Relaxed structures from a DFT study of a free-standing (101) film of 10 cation layers cut from polar orthorhombic (Pca21) HfO2; polar axis c, bare

They can include metastable forms, forms that only their symmetry keeps from distorting, and reference structures, such as a clean host or a free molecule. Many lattices were held, and may come from another functional. Learned potentials proposed many of the starting structures, and made any amorphous part.

A film (20 Hf and 40 O atoms), relaxed in r2SCAN+rVV10:
60
Lattice="5.0147 0 0 0 7.2581 0 0 0 31.5" pbc="T T F"
O 4.598 2.878 6.977
O 2.377 5.708 7.129
O 2.122 2.055 7.185
Hf 1.355 0.188 7.458
Hf 1.058 4.045 7.518
O 4.982 5.884 7.549
Hf 3.644 2.199 8.645
O 0.239 0.969 8.93
O 2.641 0.202 8.994
O 2.46 3.92 8.992
Hf 3.641 5.622 9.049
O 4.976 3.88 9.336
O 4.725 6.361 10.63
O 2.748 2.069 10.654
Hf 1.32 0.349 10.783
O 2.345 5.603 10.828
Hf 1.423 3.695 10.962
O 0.327 2.015 11.471
O 2.389 0.242 12.514
O 0.335 4.533 12.489
Hf 3.716 5.719 12.51
O 2.712 3.699 12.64
Hf 3.723 1.849 12.754
O 4.818 0.079 13.209
O 4.757 2.653 14.323
O 2.713 5.624 14.293
Hf 1.375 3.849 14.364
O 2.391 1.819 14.477
Hf 1.368 7.226 14.599
O 0.318 5.467 15.114
O 2.397 3.757 16.123
O 0.332 0.769 16.162
Hf 3.71 1.963 16.18
O 2.706 7.18 16.312
Hf 3.747 5.348 16.457
O 4.789 3.563 16.939
O 2.693 1.885 17.939
Hf 1.394 0.078 18.025
O 4.78 6.13 18.026
O 2.409 5.279 18.162
Hf 1.36 3.472 18.265
O 0.327 1.678 18.828
O 2.504 7.241 19.694
O 0.297 4.228 19.839
Hf 3.714 5.49 19.912
O 2.696 3.396 19.997
Hf 3.734 1.552 20.118
O 4.808 7.07 20.719
Hf 1.332 3.518 21.63
O 2.608 5.35 21.654
O 2.287 1.475 21.809
O 4.64 2.395 21.794
Hf 1.257 6.98 22.29
O 0.202 5.113 22.483
O 2.234 3.478 23.387
Hf 3.675 1.765 23.534
Hf 3.577 4.975 23.584
O 0.185 0.521 23.683
O 2.738 6.843 23.811
O 4.359 3.339 24.523

A film (20 Hf and 40 O atoms), relaxed in r2SCAN+rVV10:
60
Lattice="5.0147 0 0 0 7.2581 0 0 0 30.6" pbc="T T F"
O 4.625 2.885 7.006
O 2.464 5.733 6.984
O 0.04 5.646 7.162
Hf 1.273 0.064 7.422
O 2.081 1.973 7.537
Hf 1.193 3.983 7.454
O 4.484 0.472 8.294
Hf 3.762 5.769 8.727
Hf 3.788 2.315 8.758
O 2.519 4.081 9.086
O 0.032 4.033 9.19
O 1.983 6.911 9.186
O 2.513 1.936 10.55
O 4.451 6.365 10.598
O 0.009 1.851 10.667
Hf 1.278 3.644 10.864
Hf 1.238 0.188 11.023
O 1.937 5.477 11.469
O 4.446 3.969 11.893
Hf 3.765 2.026 12.372
Hf 3.764 5.776 12.51
O 2.509 0.35 12.705
O 5.013 0.243 12.79
O 1.939 3.063 12.758
O 4.436 2.59 14.219
O 2.508 5.421 14.193
O 0.001 5.319 14.293
Hf 1.257 7.139 14.469
Hf 1.25 3.64 14.588
O 1.92 1.693 15.1
O 4.426 0.187 15.496
Hf 3.758 5.497 16.009
Hf 3.764 1.999 16.128
O 2.509 3.819 16.303
O 0 3.717 16.404
O 1.929 6.548 16.378
O 2.506 1.637 17.807
O 4.447 6.075 17.839
O 0.002 1.53 17.892
Hf 1.257 3.362 18.088
Hf 1.257 7.112 18.225
O 1.94 5.169 18.703
O 4.443 3.661 19.126
Hf 3.746 1.692 19.574
Hf 3.785 5.494 19.734
O 2.516 0.029 19.93
O 1.943 2.773 19.999
O 0.005 7.202 20.048
O 4.489 2.229 21.411
O 2.539 5.105 21.407
O 0.012 5.057 21.511
Hf 1.28 6.823 21.84
Hf 1.253 3.369 21.87
O 1.977 1.408 22.302
Hf 3.7 5.155 23.143
O 4.585 7.166 23.057
Hf 3.78 1.817 23.175
O 2.547 3.492 23.434
O 4.97 3.405 23.616
O 2.116 6.252 23.591

A film (20 Hf and 40 O atoms), relaxed in r2SCAN+rVV10:
60
Lattice="5.0147 0 0 0 7.2581 0 0 0 31.4" pbc="T T F"
O 4.634 2.83 7.001
O 2.158 2.008 7.212
O 2.412 5.664 7.151
Hf 1.389 0.141 7.483
Hf 1.093 3.999 7.54
O 0.002 5.835 7.568
Hf 3.679 2.154 8.67
O 2.671 0.154 9.023
O 0.268 0.917 8.953
O 2.495 3.878 9.014
Hf 3.676 5.577 9.069
O 5.012 3.832 9.357
O 4.767 6.304 10.646
O 2.781 2.03 10.676
Hf 1.349 0.303 10.81
O 2.384 5.557 10.859
Hf 1.458 3.653 10.986
O 0.357 1.972 11.48
O 2.435 0.21 12.533
O 0.364 4.477 12.515
Hf 3.755 5.673 12.532
O 2.741 3.649 12.676
Hf 3.763 1.811 12.768
O 4.874 0.032 13.199
O 4.819 2.579 14.332
O 2.738 5.596 14.302
Hf 1.409 3.815 14.403
O 2.444 1.772 14.521
Hf 1.407 7.186 14.6
O 0.339 5.433 15.116
O 2.461 3.755 16.147
O 0.354 0.675 16.167
Hf 3.776 1.924 16.192
O 2.748 7.13 16.36
Hf 3.813 5.317 16.51
O 4.88 3.52 16.871
Hf 1.442 0.018 18.034
O 2.741 1.919 17.952
O 4.886 6.012 18.081
Hf 1.379 3.475 18.266
O 2.488 5.223 18.269
O 0.329 1.614 18.686
O 2.588 0.044 19.675
O 0.076 3.966 19.77
Hf 3.798 1.62 19.971
O 2.518 3.281 20.117
Hf 3.767 5.536 20.083
O 4.873 7.147 20.606
Hf 1.175 3.515 21.644
O 2.356 5.469 21.632
O 4.53 2.295 21.82
O 2.03 1.427 22.085
O 4.844 5.077 22.096
Hf 0.98 6.952 22.403
O 2.117 3.576 23.388
Hf 3.507 1.956 23.494
O 4.368 0.074 23.572
Hf 3.409 5.174 23.578
O 1.936 6.415 24.067
O 4.319 3.507 24.399
